[PBEsol] BeZnCd4Te6 (No. 8): electron effective mass = 0.09 electron masses